Computed values

ZnMgLi2H6 (R3), at 12 GPa / PBEsol+D3 / theoretical smallest direct gap 3.369 eV
Cd6SeS3Te2 (C2), +3.6% shear strain between [100] and [010] / HSE06 / mean distance to the nearest neighbour 2.616 Å / shortest distance from S to its first shell of neighbours 2.567 Å / longest distance from S to its first shell of neighbours 2.593 Å
Ti2Pt2Ni2InAl (P-4m2), +1% uniaxial strain along [001] / OFR2 / density of states within about 0.2 eV of the Fermi level 0.801 states/eV per atom
MgAcSnBr (R-3m) / SevenNet-0+D3(BJ) (machine-learned potential) (remark: without LO-TO splitting) / top optical phonon 207 cm-1